Computed values

When orthorhombic SiSe2 (space group Ibam) is calculated with r²SCAN+rVV10, the direction-averaged hole mass mh (harmonic mean) is 1.285 m_e.
When tetragonal SnSi4Ge5 (space group #82) is calculated with GFN1-xTB (tight binding), the direction-averaged hole mass mh (harmonic mean) is 0.168 m_e, the G_VRH is 36.41 GPa, the E_Hill is 94.25 GPa, the C11 is 118.4 GPa and the C12 is 51.61 GPa.
When orthorhombic Cu2ClI (space group #38) is calculated with r²SCAN+rVV10, the direction-averaged hole mass mh (harmonic mean) is 0.404 m_e.
We ran r²SCAN on trigonal MgCdZn2S4 (space group #156) (biaxially strained by +1.5% in the (0001) plane) and found that its direction-averaged hole mass mh (harmonic mean) is 0.584 m_e, its ΔE vs. the undeformed cell is 3.564 meV/atom and its mean in-plane stress (negative in compression) is 1.718 GPa.
When monoclinic Cd4SbB3O10 (space group #8) (biaxially strained by -1% in the (010) plane) is calculated with LDA, the direction-averaged hole mass mh (harmonic mean) is 2.406 m_e.
When CsHgSbSe3 (space group Cmc21) (-1% biaxial strain in the (100) plane) is calculated with LDA, the direction-averaged hole mass mh (harmonic mean) is 0.403 m_e, the ΔE vs. the undeformed cell is 0.827 meV/atom and the mean in-plane stress (negative in compression) is -0.420 GPa.
When hexagonal Cs2Zn3N2Te (space group #191) is calculated with PBEsol (remark: doubtful), the direction-averaged hole mass mh (harmonic mean) is 0.646 m_e.
When a freestanding sheet of WMo3SSe7 (strained -1% along both in-plane axes) is calculated with LAK, the direction-averaged hole mass mh (harmonic mean) is 0.564 m_e, the ΔE vs. the undeformed cell is 3.151 meV/atom and the mean in-plane 2D stress (positive = tensile) is -1.495 N/m.
When orthorhombic PbHfO3 (space group #55) (uniaxially strained by +1% along [010]) is calculated with PBE (remark: doubtful), the direction-averaged hole mass mh (harmonic mean) is 0.703 m_e.
We ran PBE on cubic AlP and found that its direction-averaged hole mass mh (harmonic mean) is 0.349 m_e.
We ran r²SCAN on orthorhombic AgBr (space group #63) (in the unit cell of InBr) (remark: doubtful) and found that its direction-averaged hole mass mh (harmonic mean) is 1.296 m_e. In experiments on unstrained AgBr (Fm-3m), the hole mass is 0.79 m_e (single crystal, polaron mass; one of two values from band anisotropy, cyclotron resonance).
We ran PBE on monoclinic SrMgZnN2 (space group #13) and found that its direction-averaged hole mass mh (harmonic mean) is 0.361 m_e.
We ran PBEsol on tetragonal TaNb2PO10 (space group #99) and found that its direction-averaged hole mass mh (harmonic mean) is 1.524 m_e.
When ReSSe (space group P-1) (+1% biaxial strain in the (001) plane) is calculated with LDA, the direction-averaged hole mass mh (harmonic mean) is 0.711 m_e.
When monoclinic GaAl3AsSb3 (space group #8) (under biaxial strain of +2% in the (100) plane, other dimensions fixed) is calculated with PBE+D3(BJ) (remark: doubtful: the gap is so narrow that the bands may be inverted), the direction-averaged hole mass mh (harmonic mean) is 0.095 m_e.
We ran PBEsol+D3(BJ) on rocksalt AgCl (biaxially strained by -0.5% in the (001) plane) and found that its direction-averaged hole mass mh (harmonic mean) is 0.631 m_e, its ΔE vs. the undeformed cell is 0.357 meV/atom and its mean in-plane stress (negative in compression) is -0.607 GPa.
When CaCl2-type CaBr2 (space group Pnnm) is calculated with r²SCAN, the direction-averaged hole mass mh (harmonic mean) is 0.984 m_e.
When anatase TiO2 (space group I41/amd) (+0.5% biaxial strain in the (110) plane) is calculated with PBEsol (remark: doubtful), the direction-averaged hole mass mh (harmonic mean) is 1.415 m_e. As measured, unstrained TiO2 (anatase, I41/amd) has a hole mass of 0.8 m_e.
We ran PBE+D3(BJ) on trigonal In3GaTeSe3 (space group #156) (biaxially strained by -1.2% in the (0001) plane) and found that its direction-averaged hole mass mh (harmonic mean) is 0.143 m_e, its ΔE vs. the undeformed cell is 2.204 meV/atom and its mean in-plane stress (negative in compression) is -0.986 GPa.
We ran PBE on trigonal Sr3SiSe (space group #156) (pressurized to 4 GPa) (remark: doubtful) and found that its direction-averaged hole mass mh (harmonic mean) is 0.376 m_e.
We ran PBEsol on cubic BaTiO3 (space group #221) (in the unit cell of PbTiO3) (remark: doubtful) and found that its direction-averaged hole mass mh (harmonic mean) is 1.114 m_e.
When monoclinic Zn4HfSnO8 (space group #10) (in the unit cell of Cd4HfSnO8) is calculated with PBEsol (remark: doubtful), the direction-averaged hole mass mh (harmonic mean) is 2.937 m_e.
When tetragonal Cs2ClBr (space group #123) is calculated with PBEsol, the direction-averaged hole mass mh (harmonic mean) is 1.017 m_e.
We ran PBE on orthorhombic Na2MnCl4 (space group #55) (uniaxially strained by +1.5% along [001]) and found that its direction-averaged hole mass mh (harmonic mean) is 2.602 m_e, its maximum atom-resolved spin moment is 4.467 μ_B, its ΔE vs. the undeformed cell is 0.500 meV/atom and its uniaxial stress σ (positive in tension) is 0.520 GPa.
We ran TASK on monoclinic Mg4S3Te (space group #8) (remark: doubtful) and found that its direction-averaged hole mass mh (harmonic mean) is 0.673 m_e.
When tetragonal BaZrO2Cl2 (space group #99) (pressurized to 8 GPa) is calculated with PBE (remark: doubtful), the direction-averaged hole mass mh (harmonic mean) is 1.504 m_e.
When rhombohedral MgCdAlGa3O8 (space group #160) is calculated with PBEsol (remark: doubtful), the direction-averaged hole mass mh (harmonic mean) is 1.103 m_e.
When monoclinic SnGeSiN4 (space group #6) is calculated with PBE (remark: doubtful), the direction-averaged hole mass mh (harmonic mean) is 1.649 m_e.
When monoclinic Cd2Zn2Se3Te (space group #6) is calculated with vdW-DF, the direction-averaged hole mass mh (harmonic mean) is 0.180 m_e.
When PbSO3 (space group P21/m) (+0.75% biaxial strain in the (010) plane) is calculated with LAK, the direction-averaged hole mass mh (harmonic mean) is 2.461 m_e.
When rhombohedral PbZnS2 (space group #166) is calculated with r²SCAN+rVV10, the direction-averaged hole mass mh (harmonic mean) is 0.333 m_e.
We ran PBEsol on rhombohedral SrMgOS (space group #160) (pressurized to 12 GPa) and found that its direction-averaged hole mass mh (harmonic mean) is 0.609 m_e.